First-principles data

Q: What does hybrid DFT (HSE06) give for Rb2Ca2SbBi (No. 99) (+3% [100] uniaxial strain, lateral dimensions fixed)?
A: The calculated band gap is 1.6 eV.

Q: What does LAK give for InAlPAs (Pmm2)?
A: The formation enthalpy is -0.5 eV atom⁻¹.